First-principles data

When the gas-phase protolysis RhCp(CO)2 + HCl → RhCl(CO)2 + CpH is calculated with r²SCAN-D4//ωB97X-D3(BJ) (remark: the same calculation in ωB97M-V missed its lab check on transition metals' reaction enthalpies), the molar reaction enthalpy ΔrH at T = 298 K is 98.2 kJ mol⁻¹. When an O atom (neighbours Ga at 1.81 Å (which has 3 O), Ga at 1.86 Å (4 O), Zn at 2.18 Å (5 O); 3.13 Å from the defect) at an O vacancy holding one H (charge 0; as H on metal; the missing O was bonded to 2 Ga and 1 Zn; nearest metals Zn at 1.6 Å, Ga at 1.8 Å, Zn at 3.0 Å, Ga at 3.0 Å and Zn at 3.4 Å) in Ga-Zn-O in the amorphous phase (Ga:Zn at. ratio 1:2) is calculated with r²SCAN (remark: a learned potential made the glass; this form is never the stable one in HSE06), the integrated s spin density within the atom's PAW sphere is 0.002 electrons and the np↑ − np↓ within the atomic PAW sphere is 0.066 electrons. When substitutional gallium on the silicon site in 4H-SiC (4H polytype, charge 0, spin 1/2, on the hexagonal site of Si, about C1 symmetry, nucleus: Ga with 4 C at 1.98 to 2.06 Å, part of the defect, 2.06 Å from the atom with the most spin) is calculated with DD-PBE0 on HSE06 geometries (remark: the isotropic part lacks core polarization), the ⁶⁹Ga isotropic hyperfine coupling is -92.0 MHz and the b(⁶⁹Ga) (axial hf term, A∥ = a + 2b) is 20.5 MHz. We ran scalar-relativistic CCSD(T) on a two-atom system of uncharged Si and Xe in free space (lowest electronic state found, relative to the separate atoms) (remark: not checked against measurements) and found that its E_int at R = 2.8 Å is 0.063 eV. When a hydroxyl's O at interstitial H (charge +1) in Ga-Zn-O in the amorphous phase (Ga:Zn at. ratio 1:1) is calculated with HSE06 ΔSCF on r²SCAN geometries (remark: a learned potential made the glass; without the cell's charged background, about 0.2 eV higher per unit of positive charge; some sites include a lasting rearrangement of the glass), the average O 1s chemical shift from the mean oxygen binding energy in the defect-free film (7 sites) is 1.55 eV, the lowest O 1s core-level shift among 7 sites, relative to the mean O 1s binding energy of the defect-free film is 1.05 eV and the O 1s BE shift vs. the defect-free film's O mean (highest of 7 sites) is 2.05 eV. When an O atom (bonded to 4 In at 2.07 to 2.32 Å) in amorphous In-Ga-Zn oxide (In:Ga:Zn = 2:2:1) (defect-free, quenched sample 7) is calculated with LAK on r²SCAN geometries (remark: such values missed their lab check; a learned potential made the glass), the ¹⁷O quadrupolar coupling constant C_Q is 1.21 MHz. We ran DD-r²SCAN on substitutional tin on the hafnium site in monoclinic HfO2 (P21/c) (net spin 1 μB at charge -1 and 0 μB at charge -2) (remark: one charge is never the lowest (negative U); such barriers missed their lab check, and real ones can be far lower) and found that its classical thermal barrier for electron capture from the 1D configuration-coordinate model, starting charge state -1 is 0.08 eV and its Marcus-theory energy barrier to electron capture, initial charge -1 is 0.05 eV. We ran optB88-vdW//rev-vdW-DF2 on a layer of N adatoms on the Si-terminated HfSi(210) surface (b < c < a setting) (1.07 nm² cell) (remark: not checked against measurements; the surface itself rearranges; may be far too high, as forms that rebuild the surface were set aside) and found that its average formation energy per adsorbate with respect to N2 gas, 15.9 adsorbates/nm² is -1.27 eV and its average formation energy per adsorbate with respect to N2 gas, 16.8 adsorbates/nm² is -1.19 eV. We ran r²SCAN+rVV10 on Y-substituted m-phase Hf0.25Zr0.75O2 (P21/c) with an Y cation fraction of 12.5% and a compensating O-vacancy fraction of 3.12% (stress-free, one quasi-random Zr21Hf7Y4O62 cell) and found that its crystal density is 6.596 g/cm3 and its effective polar phonon wavenumber is 338 1/cm. We ran PBEsol ΔSCF on r²SCAN+rVV10 geometries on an O atom (in CHO2; bonded to H and C) of reacted HCOOH (split into CHO2 (on Ru) and H (on Ru)) on clean (0001) surface of ruthenium (coverage 0.99 per nm²) (remark: other products may be lower) and found that its Fermi-referenced O 1s XPS binding energy calibrated to a single measured peak is 533.19 eV. We ran ωB97M-V/SMD//B3LYP-D4 with no outer waters and a literature proton hydration energy on the aqueous deprotonation step [B(HO2)(OH)3]⁻ → [B(O2)(OH)3]²⁻ + H⁺ (ligand, in any protonation state: peroxide) (remark: this method missed its lab check; the method's mean absolute error on like measurements is 4.1 log units) and found that its acid dissociation exponent at 25 °C is 22.6 and its standard Gibbs energy of reaction (ΔrG°) at 25 °C is 129.0 kJ mol⁻¹. We ran PBE0-D3(BJ)//ωB97X-D3(BJ) on the oxidative addition reaction PtCl2(CO) + CH3CH2I → Pt(C2H5)Cl2I(CO) in the gas phase (remark: the same calculation in ωB97M-V missed its lab check on activation energies; backside and radical paths weren't searched) and found that its activation enthalpy at 298 K relative to the separated reactants on the singlet surface is -0.5 kJ mol⁻¹.